Simulation summary

[TASK on r²SCAN geometries] InP (F-43m) with Hf on 3.12% of the In sites (6.1×10²⁰ cm⁻³), periodic array of neutral dopants, at the undoped r2SCAN+rVV10 lattice, no spin-orbit coupling (remark: not checked against measurements): band centre of the majority-spin Hf d states in the conduction band above the VBM = 2.90 eV, low-energy edge of the majority-spin hafnium d level in the conduction band, referenced to the valence band top = 2.73 eV, top of the Hf d level for majority spin inside the conduction band, VBM-referenced = 2.99 eV, occupancy of the majority-spin Hf d-like state in the CB = 0.0 %, Hf site-projected fraction of the majority-channel Hf d-like CB states = 30 %